When Zn3AsPO8 in P1, triclinic is calculated with hybrid DFT (HSE06), the calculated Eg is 4.49 eV.